Computed values

With HSE06 on r2SCAN geometries, we obtain for an O atom (bonded to 4 In; to 3 In without the defect; 3.35 Å from the defect) at an O vacancy (charge 0; the missing O was bonded to 1 In, 1 Ga and 2 Zn; nearest metals Ga at 1.5 Å, In at 1.9 Å, Zn at 2.2 Å, Zn at 2.5 Å and In at 3.5 Å) in a-InGaZnO<sub>4</sub> (cooling rate 270 K/ps) (remark: such values missed their lab check; a learned potential made the glass) a C_Q (e²qQ/h) of ¹⁷O of 3.24 MHz.